Computed values

formula; symmetry; method; remark; formation energy from the elements [eV/atom]
BeCu3O4; P-43m; DFT-HSE06; -; -0.82
LaMo2SiGeC; P4mm; DFT-PBEsol; -; -0.52
FeCo3Ni3; R3m; DFT-r2SCAN; -; 0.01
hexagonal U2Cr3Si; No. 194; DFT-HSE06; doubtful: it includes the strain energy of another functional's geometry; 0.42